According to PBE+D3(BJ), tetragonal Mg2SO [P4/mmm, #123] has an energy of mixing from MgO and MgS in the Fm-3m structure of 370.8 meV/atom.

According to LDA, a (110) surface slab of LaCd (thickness ~11 Å, Hg replacing the outermost Cd atoms) has a density of states within about 0.2 eV of the Fermi level of 1.143 states/eV per atom.

According to r2SCAN+D4, the (110) surface of tetragonal Mg3ZnO4 [P4/mmm, #123] (8.5 Å thin film) has an ionization potential of 4.92 eV.

According to PET-MAD-S 1.6 (machine-learned potential), orthorhombic TiPdSi2 [Pmn21, #31] has a formation energy of -0.51 eV/atom.

At the GGA-PBE level, monoclinic GeSiN2O [Cc, #9] (remark: doubtful: it includes the strain energy of another functional's geometry) shows a formation energy of -1.02 eV/atom.

At the optB88-vdW level, an atomically thin sheet of niobium disulphide (remark: doubtful) shows a density of states within about 0.4 eV of the Fermi level of 0.691 states/eV per atom.

At the GGA-PBE level, MnP-type NiSi [Pnma] (remark: doubtful: it includes the strain energy of another functional's geometry) shows a formation energy of -0.46 eV/atom. Experiment gives it a formation enthalpy of -21.41 kcal/mol (298 K).

According to GGA-PBEsol, ZnCdSi2O6 [Cm] has a mean distance from Zn to its 4 nearest neighbours of 1.951 Å and a mean distance from Cd to its 4 nearest neighbours of 2.209 Å.

According to r²SCAN, an atomically thin sheet of In2TeSe (remark: doubtful) has an ionization potential of 5.54 eV.

At the r²SCAN level, the (11-20) surface of hexagonal titanium [P6/mmm, #191] (6.9 Å thin film) shows a density of states within about 0.2 eV of the Fermi level of 1.860 states/eV per atom.

According to LDA, Mo(Ta) in hexagonal TaNb3N4 [P-6m2, #187] (1 out of 4) has a density of states within about 0.4 eV of the Fermi level of 0.105 states/eV per atom.

At the GGA-PBE level, v(Zr)× (site 1 of 2) in tetragonal Zr2GeSiO8 [I-4, #82] (24 atoms per supercell) shows a mean outward shift of the defect site's first shell of neighbours of 0.145 Å and a largest shift of a host atom of 0.286 Å.

According to PBE+D3(BJ), a sheet of In8Te2Se5S [Pm] (2 layers) has a cleavage energy of 0.31 J/m2.

According to LDA, Te(As) in trigonal In2AlP2As [P3m1, #156] (1 out of 4) (remark: doubtful) has a substitution energy of 0.77 eV.

At the r²SCAN level, Ru(Ni) (site 1 of 2) in orthorhombic CoNi3Si8 [Cmmm, #65] (1 out of 6) (remark: doubtful: it includes the strain energy of another functional's geometry) shows a substitution energy of 0.26 eV.

According to GGA-PBE, the (100) surface of orthorhombic TiVW2N2 [Imm2, #44] (6.3 Å thin film) has a surface energy of 1.93 J/m2.